Relaxed structures from a DFT study of SiH2I adsorbed on Si-terminated IrSi(011) (axes b < a < c) precovered with 2.5 CH2CHCH2 per nm²

They can include metastable forms and reference structures, such as a clean host or a free molecule. Learned potentials proposed many of the starting structures, and made any amorphous part.

A slab (C12H22IIr48Si49), relaxed in rev-vdW-DF2 with the first 48 atoms held:
132
Lattice="13.176 0 0 -5.5698 11.9409 0 0 0 25" pbc="T T F"
Si 6.923 2.416 6
Si -0.296 2.818 6
Si 2.237 5.401 6
Si 8.194 5.803 6
Si -2.449 8.386 6
Si 3.507 8.788 6
Si 6.04 11.371 6
Si -1.179 11.774 6
Ir 0.398 0.6 6.788
Ir 4.62 2.107 6.788
Ir 8.888 3.585 6.788
Ir -0.066 5.092 6.788
Ir 4.201 6.571 6.788
Ir 8.423 8.078 6.788
Ir -0.485 9.556 6.788
Ir 3.737 11.063 6.788
Ir 6.696 0.194 7.05
Ir 10.963 1.672 7.05
Ir 2.009 3.179 7.05
Ir 6.277 4.657 7.05
Ir -2.677 6.164 7.05
Ir 1.59 7.643 7.05
Ir 5.812 9.15 7.05
Ir -3.096 10.628 7.05
Si 2.703 0.961 7.837
Si 8.66 1.364 7.837
Si 11.193 3.947 7.837
Si 3.973 4.349 7.837
Si 6.506 6.932 7.837
Si -0.713 7.334 7.837
Si 1.82 9.917 7.837
Si 7.777 10.319 7.837
Si 12.434 0.724 8.916
Si 5.215 1.126 8.916
Si 7.747 3.709 8.916
Si 0.528 4.111 8.916
Si 3.061 6.694 8.916
Si 9.018 7.096 8.916
Si -1.625 9.68 8.916
Si 4.331 10.082 8.916
Ir 10.131 0.415 9.704
Ir 1.222 1.894 9.704
Ir 5.444 3.401 9.704
Ir 9.712 4.879 9.704
Ir 0.758 6.386 9.704
Ir 5.025 7.864 9.704
Ir -3.929 9.371 9.704
Ir 0.339 10.849 9.704
Ir 7.509 1.493 9.92
Ir -1.373 2.955 9.88
Ir 2.831 4.489 9.904
Ir 7.101 5.946 9.931
Ir -1.864 7.46 9.917
Ir 2.418 8.919 9.94
Ir 6.624 10.453 9.886
Ir -2.256 11.922 9.932
Si 3.47 2.292 10.696
Si 9.532 2.629 10.661
Si -1.184 5.247 10.695
Si 7.289 8.257 10.664
Si 0.131 8.614 10.655
Si 2.613 11.226 10.706
Si -4.543 11.59 10.697
Si 4.787 5.64 10.771
Si 0.105 2.018 11.895
Si 6.033 2.435 11.86
Si 8.587 4.993 11.866
Si 1.39 5.396 11.864
Si 3.896 7.968 11.865
Si -3.306 8.422 11.883
Si -0.778 10.99 11.878
Si 5.162 11.349 11.902
Ir 10.936 1.734 12.47
Ir -2.616 6.177 12.543
Ir 5.91 9.124 12.499
Ir 6.772 0.234 12.564
Ir 8.324 2.743 12.624
Ir 2.11 3.191 12.551
Ir 6.272 4.715 12.557
Ir 7.939 7.206 12.613
Ir -1.017 8.723 12.645
Ir -3.092 10.702 12.58
Ir 4.106 1.244 12.657
Ir -0.558 4.217 12.673
Ir 1.579 7.676 12.684
Ir 3.228 10.178 12.679
Ir 7.433 11.71 12.669
Ir 3.671 5.772 12.985
Si 9.076 0.533 13.541
Si 10.321 3.856 13.527
Si 8.1 9.492 13.535
Si 1.78 0.97 13.566
Si 4.355 3.471 13.612
Si -0.379 6.468 13.558
Si 5.725 6.954 13.634
Si 0.913 9.914 13.557
H 3.333 5.385 14.604
Si 2.441 6.963 14.71
C 6.817 0.217 14.798
C 6.365 4.65 14.777
C -2.619 6.112 14.793
C -3.196 10.703 14.826
H 6.116 1.019 15.049
H 7.357 4.227 14.97
H 9.76 6.818 15.057
H -2.204 10.331 15.107
C 10.217 4.68 15.229
C -4.302 9.728 15.246
C 0.721 10.789 15.231
C 2.153 0.215 15.275
C 8.247 0.551 15.255
C 5.265 3.689 15.27
C 6.266 6.101 15.267
C -1.237 6.592 15.253
H -0.353 10.845 15.47
H 5.701 2.748 15.638
H 7.254 6.491 15.569
H -1.252 7.65 15.569
H -3.887 8.781 15.629
H 3.077 0.665 15.678
H 8.31 1.557 15.702
H 9.207 4.609 15.661
H 1.614 6.326 15.782
H 1.353 0.321 16.025
H 10.932 4.269 15.96
H 8.187 10.137 16.004
H 3.086 11.758 15.968
H 4.643 4.109 16.076
H -0.816 5.986 16.071
H 5.575 6.227 16.115
I 3.738 8.608 16.119
H 1.25 10.35 16.089

A slab (C12H22IIr48Si49), relaxed in rev-vdW-DF2 with the first 48 atoms held:
132
Lattice="13.176 0 0 -5.5698 11.9409 0 0 0 25" pbc="T T F"
Si 6.923 2.416 6
Si -0.296 2.818 6
Si 2.237 5.401 6
Si 8.194 5.803 6
Si -2.449 8.386 6
Si 3.507 8.788 6
Si 6.04 11.371 6
Si -1.179 11.774 6
Ir 0.398 0.6 6.788
Ir 4.62 2.107 6.788
Ir 8.888 3.585 6.788
Ir -0.066 5.092 6.788
Ir 4.201 6.571 6.788
Ir 8.423 8.078 6.788
Ir -0.485 9.556 6.788
Ir 3.737 11.063 6.788
Ir 6.696 0.194 7.05
Ir 10.963 1.672 7.05
Ir 2.009 3.179 7.05
Ir 6.277 4.657 7.05
Ir -2.677 6.164 7.05
Ir 1.59 7.643 7.05
Ir 5.812 9.15 7.05
Ir -3.096 10.628 7.05
Si 2.703 0.961 7.837
Si 8.66 1.364 7.837
Si 11.193 3.947 7.837
Si 3.973 4.349 7.837
Si 6.506 6.932 7.837
Si -0.713 7.334 7.837
Si 1.82 9.917 7.837
Si 7.777 10.319 7.837
Si 12.434 0.724 8.916
Si 5.215 1.126 8.916
Si 7.747 3.709 8.916
Si 0.528 4.111 8.916
Si 3.061 6.694 8.916
Si 9.018 7.096 8.916
Si -1.625 9.68 8.916
Si 4.331 10.082 8.916
Ir 10.131 0.415 9.704
Ir 1.222 1.894 9.704
Ir 5.444 3.401 9.704
Ir 9.712 4.879 9.704
Ir 0.758 6.386 9.704
Ir 5.025 7.864 9.704
Ir -3.929 9.371 9.704
Ir 0.339 10.849 9.704
Ir 7.509 1.495 9.922
Ir -1.374 2.951 9.878
Ir 2.835 4.487 9.903
Ir 7.101 5.951 9.937
Ir -1.865 7.453 9.913
Ir 2.418 8.915 9.94
Ir 6.643 10.48 9.944
Ir -2.244 11.925 9.879
Si 0.13 8.613 10.65
Si 3.487 2.273 10.702
Si 9.531 2.633 10.664
Si -1.182 5.241 10.693
Si 7.298 8.248 10.678
Si 2.603 11.224 10.704
Si -4.515 11.598 10.678
Si 4.785 5.636 10.776
Si 0.089 1.976 11.915
Si 6.021 2.436 11.867
Si 8.583 4.996 11.872
Si 1.386 5.385 11.864
Si 3.881 7.958 11.862
Si -3.298 8.396 11.88
Si -0.784 10.982 11.881
Si 5.117 11.325 11.885
Ir -3.127 10.718 12.438
Ir 10.909 1.721 12.469
Ir 2.106 3.172 12.515
Ir -2.612 6.166 12.544
Ir 5.899 9.094 12.483
Ir 6.762 0.231 12.563
Ir 8.308 2.743 12.623
Ir 6.268 4.724 12.565
Ir -1.032 8.716 12.633
Ir 4.111 1.234 12.696
Ir -0.557 4.196 12.664
Ir 7.95 7.219 12.653
Ir 1.568 7.67 12.68
Ir 3.208 10.166 12.68
Ir 7.352 11.624 12.674
Ir 3.657 5.761 12.986
Si 9.053 0.53 13.548
Si 1.845 0.892 13.522
Si 10.32 3.847 13.528
Si 8.179 9.486 13.548
Si 4.351 3.471 13.615
Si -0.382 6.454 13.554
Si 5.714 6.947 13.641
Si 0.891 9.908 13.555
H 3.308 5.389 14.611
Si 2.44 6.976 14.704
C 6.785 0.211 14.797
C 6.348 4.655 14.791
C -2.613 6.113 14.795
C 7.631 11.65 14.916
H 6.089 1.02 15.041
H 7.342 4.236 14.982
H 9.783 6.84 15.057
H 6.595 11.937 15.145
C 10.197 4.687 15.225
C 0.665 10.789 15.221
C 8.215 0.537 15.261
C 1.054 0.764 15.251
C 5.251 3.691 15.277
C 6.239 6.104 15.284
C -1.222 6.568 15.255
C 7.967 10.216 15.308
H -0.421 10.849 15.407
H 0.589 1.738 15.473
H 5.688 2.75 15.642
H 9.175 4.63 15.632
H 7.222 6.497 15.598
H -1.224 7.622 15.583
H 8.277 1.541 15.713
H 1.621 6.373 15.802
H 7.117 9.721 15.805
H -4.309 10.136 15.936
H 10.887 4.272 15.978
H 3.047 11.74 15.973
H 1.744 0.489 16.063
H 4.624 4.107 16.081
H -0.806 5.945 16.062
H 5.536 6.228 16.122
I 3.745 8.659 16.074
H 1.16 10.35 16.1

A slab (C12H22IIr48Si49), relaxed in rev-vdW-DF2 with the first 48 atoms held:
132
Lattice="13.176 0 0 -5.5698 11.9409 0 0 0 25" pbc="T T F"
Si 6.923 2.416 6
Si -0.296 2.818 6
Si 2.237 5.401 6
Si 8.194 5.803 6
Si -2.449 8.386 6
Si 3.507 8.788 6
Si 6.04 11.371 6
Si -1.179 11.774 6
Ir 0.398 0.6 6.788
Ir 4.62 2.107 6.788
Ir 8.888 3.585 6.788
Ir -0.066 5.092 6.788
Ir 4.201 6.571 6.788
Ir 8.423 8.078 6.788
Ir -0.485 9.556 6.788
Ir 3.737 11.063 6.788
Ir 6.696 0.194 7.05
Ir 10.963 1.672 7.05
Ir 2.009 3.179 7.05
Ir 6.277 4.657 7.05
Ir -2.677 6.164 7.05
Ir 1.59 7.643 7.05
Ir 5.812 9.15 7.05
Ir -3.096 10.628 7.05
Si 2.703 0.961 7.837
Si 8.66 1.364 7.837
Si 11.193 3.947 7.837
Si 3.973 4.349 7.837
Si 6.506 6.932 7.837
Si -0.713 7.334 7.837
Si 1.82 9.917 7.837
Si 7.777 10.319 7.837
Si 12.434 0.724 8.916
Si 5.215 1.126 8.916
Si 7.747 3.709 8.916
Si 0.528 4.111 8.916
Si 3.061 6.694 8.916
Si 9.018 7.096 8.916
Si -1.625 9.68 8.916
Si 4.331 10.082 8.916
Ir 10.131 0.415 9.704
Ir 1.222 1.894 9.704
Ir 5.444 3.401 9.704
Ir 9.712 4.879 9.704
Ir 0.758 6.386 9.704
Ir 5.025 7.864 9.704
Ir -3.929 9.371 9.704
Ir 0.339 10.849 9.704
Ir 7.512 1.481 9.91
Ir 11.793 2.946 9.94
Ir 2.822 4.478 9.922
Ir 7.122 5.944 9.875
Ir -1.862 7.462 9.914
Ir 2.435 8.924 9.881
Ir -2.264 11.91 9.894
Ir 6.646 10.472 9.974
Si 4.847 5.623 10.649
Si 3.486 2.273 10.684
Si 9.513 2.634 10.659
Si -1.187 5.25 10.7
Si 7.277 8.248 10.712
Si 0.164 8.598 10.668
Si 2.626 11.207 10.698
Si -4.543 11.603 10.752
Si 0.114 2.004 11.896
Si 6.082 2.412 11.863
Si 8.604 4.989 11.884
Si 1.353 5.38 11.891
Si 3.936 7.99 11.915
Si -3.345 8.382 11.867
Si -0.81 10.943 11.877
Si 5.182 11.352 11.864
Ir 6.259 4.715 12.446
Ir 6.74 0.183 12.51
Ir -2.596 6.19 12.546
Ir 1.572 7.705 12.476
Ir -3.13 10.691 12.517
Ir 4.151 1.236 12.626
Ir 8.353 2.74 12.641
Ir 2.104 3.176 12.596
Ir 3.634 5.721 12.606
Ir 7.915 7.169 12.642
Ir -1.064 8.701 12.626
Ir 10.953 1.698 12.701
Ir -0.576 4.202 12.674
Ir 5.907 9.152 12.665
Ir 3.235 10.184 12.694
Ir 7.469 11.72 12.922
Si 4.42 3.528 13.526
Si -0.299 6.5 13.538
Si 5.632 6.808 13.538
Si 0.93 9.821 13.533
Si 8.941 0.495 13.579
Si 1.948 0.902 13.577
Si 10.294 3.936 13.57
Si 8.219 9.426 13.602
H 7.358 11.626 14.64
Si 11.521 0.665 14.687
C 6.66 0.173 14.757
C -2.556 6.213 14.783
C 2.251 3.088 14.866
C 6.043 8.919 14.915
H 5.862 0.895 14.979
H -3.201 7.069 15.022
C 8.029 0.661 15.245
H 1.389 3.696 15.172
C 3.601 3.695 15.24
C 10.017 4.877 15.206
H 5.417 9.757 15.242
C 0.718 10.694 15.203
C 2.111 1.626 15.301
H 8.922 4.956 15.326
C -1.112 6.461 15.257
C 5.443 7.562 15.264
C 7.514 9.098 15.341
H 5.045 11.561 15.257
H 7.995 1.724 15.54
H 3.526 4.774 15.459
H 4.364 7.639 15.48
H -0.338 10.628 15.512
H 3.022 1.247 15.792
H -1.01 7.425 15.781
H 7.919 8.184 15.802
H -0.735 5.657 15.908
H 1.263 1.462 15.977
H 7.645 9.935 16.047
H 1.351 10.311 16.019
H 8.427 0.073 16.088
H 4.085 3.19 16.092
H 10.451 4.451 16.121
H 5.947 7.042 16.094
I 11.906 1.918 16.829

A slab (C12H20Ir48Si48), relaxed in rev-vdW-DF2 with the first 48 atoms held:
128
Lattice="13.176 0 0 -5.5698 11.9409 0 0 0 25" pbc="T T F"
Si 6.923 2.416 6
Si -0.296 2.818 6
Si 2.237 5.401 6
Si 8.194 5.803 6
Si -2.449 8.386 6
Si 3.507 8.788 6
Si 6.04 11.371 6
Si -1.179 11.774 6
Ir 0.398 0.6 6.788
Ir 4.62 2.107 6.788
Ir 8.888 3.585 6.788
Ir -0.066 5.092 6.788
Ir 4.201 6.571 6.788
Ir 8.423 8.078 6.788
Ir -0.485 9.556 6.788
Ir 3.737 11.063 6.788
Ir 6.696 0.194 7.05
Ir 10.963 1.672 7.05
Ir 2.009 3.179 7.05
Ir 6.277 4.657 7.05
Ir -2.677 6.164 7.05
Ir 1.59 7.643 7.05
Ir 5.812 9.15 7.05
Ir -3.096 10.628 7.05
Si 2.703 0.961 7.837
Si 8.66 1.364 7.837
Si 11.193 3.947 7.837
Si 3.973 4.349 7.837
Si 6.506 6.932 7.837
Si -0.713 7.334 7.837
Si 1.82 9.917 7.837
Si 7.777 10.319 7.837
Si 12.434 0.724 8.916
Si 5.215 1.126 8.916
Si 7.747 3.709 8.916
Si 0.528 4.111 8.916
Si 3.061 6.694 8.916
Si 9.018 7.096 8.916
Si -1.625 9.68 8.916
Si 4.331 10.082 8.916
Ir 10.131 0.415 9.704
Ir 1.222 1.894 9.704
Ir 5.444 3.401 9.704
Ir 9.712 4.879 9.704
Ir 0.758 6.386 9.704
Ir 5.025 7.864 9.704
Ir -3.929 9.371 9.704
Ir 0.339 10.849 9.704
Ir 7.509 1.497 9.925
Ir -1.376 2.956 9.884
Ir 2.819 4.48 9.884
Ir 7.113 5.945 9.925
Ir -1.864 7.467 9.925
Ir 2.427 8.926 9.884
Ir 6.622 10.45 9.884
Ir -2.26 11.916 9.925
Si 3.488 2.282 10.673
Si 9.525 2.633 10.673
Si -1.196 5.254 10.701
Si 4.826 5.615 10.701
Si 7.292 8.252 10.673
Si 0.152 8.604 10.673
Si 2.607 11.224 10.701
Si -4.548 11.585 10.701
Si 0.068 2.008 11.897
Si 6.034 2.444 11.889
Si 8.595 5.009 11.889
Si 1.349 5.389 11.897
Si 3.871 7.978 11.897
Si -3.338 8.414 11.889
Si -0.778 10.98 11.889
Si 5.153 11.359 11.897
Ir 10.916 1.738 12.488
Ir 2.089 3.165 12.487
Ir 1.543 7.709 12.488
Ir 5.892 9.135 12.487
Ir 6.765 0.22 12.577
Ir 4.106 1.242 12.643
Ir 8.321 2.754 12.643
Ir 6.271 4.732 12.578
Ir -2.608 6.191 12.577
Ir 7.909 7.213 12.643
Ir -1.052 8.724 12.643
Ir -3.102 10.702 12.578
Ir -0.579 4.211 12.671
Ir 3.618 5.733 12.671
Ir 3.225 10.181 12.671
Ir 7.422 11.704 12.671
Si 9.064 0.524 13.55
Si -0.308 6.495 13.55
Si 5.575 6.944 13.55
Si 1.772 0.974 13.55
Si 4.28 3.518 13.551
Si 10.309 3.874 13.551
Si 8.084 9.488 13.551
Si 0.937 9.845 13.551
C 6.819 0.152 14.819
C 6.186 4.752 14.819
C -2.555 6.123 14.819
C -3.186 10.722 14.819
H 6.07 0.904 15.095
H 7.184 4.391 15.096
H 9.872 6.876 15.095
H -2.189 10.359 15.096
C 5.087 3.773 15.25
C 10.199 4.714 15.249
C -4.287 9.745 15.25
C 0.827 10.683 15.25
C 2.159 0.236 15.263
C 8.232 0.563 15.263
C 5.96 6.206 15.263
C -1.141 6.533 15.263
H 5.51 2.826 15.623
H 9.161 4.697 15.621
H -3.866 8.798 15.626
H -0.209 10.666 15.623
H 3.083 0.69 15.658
H 8.254 1.593 15.658
H 6.883 6.661 15.66
H -1.117 7.561 15.661
H 1.362 0.343 16.015
H 4.413 4.178 16.021
H 10.85 4.274 16.021
H -0.707 5.853 16.013
H 5.162 6.312 16.013
H 1.48 10.244 16.02
H 8.214 10.152 16.019
H 3.096 11.826 16.015
